tetragonal (P42/nmc) HfO2 with La on 6.25% of the cation sites and P on 6.25% of the cation sites (stress-free, one quasi-random Hf28La2P2O64 cell) was studied in r²SCAN+rVV10 (remark: the tetragonal cell is distorted, and is tetragonal only on average), where its effective coordination number (ECN) of O equals 2.9 and its mean bond distance of O to its bonded neighbours equals 2.057 Å.
layered hexagonal (held flat) Zn0.67Mg0.33O with La on 12.5% of the cation sites and compensating vacancies on 6.25% of the cation sites (stress-free, one quasi-random Zn23Mg16La6O48 cell) was studied in r²SCAN+rVV10, where its effective coordination number (ECN) of O equals 3.8 and its mean bond distance of O to its bonded neighbours equals 2.045 Å.
polar orthorhombic (Pca21) Hf₀.₇₅Zr₀.₂₅O₂ with Ca on 3.12% of the cation sites and compensating vacancies on 1.56% of the O sites (stress-free, one quasi-random Hf23Zr8CaO63 cell) was studied in r²SCAN+rVV10, where its effective coordination number (ECN) of O equals 3.4 and its mean bond distance of O to its bonded neighbours equals 2.133 Å.
Within r²SCAN+rVV10, (Si, Ti) co-doped monoclinic HfO₂ (P21/c) with 6.25% Si and 6.25% Ti on the cation sites (stress-free, one quasi-random Hf28Si2Ti2O64 cell) (remark: a more distorted form of the stress-free monoclinic phase is lower) is found to have an effective coordination number (ECN) of O of 3.1 and a mean bond distance of O to its bonded neighbours of 2.068 Å.